{"compound": "amorphous InGaZnO4 (cooled at 3 K/ps)", "system": "Ga atom (bonded to 4 O; 3.53 Å from the defect) at interstitial H (charge -1; as H on metal; nearest metals Zn at 1.6 Å, Zn at 1.9 Å, In at 2.5 Å, Zn at 2.7 Å and In at 2.8 Å)", "method": "HSE06 on r2SCAN geometries", "remark": "such values missed their lab check; a learned potential made the glass; usually not the lowest form at this charge; includes a lasting rearrangement of the glass", "⁷¹Ga quadrupole coupling constant (C_Q) [MHz]": 14.2}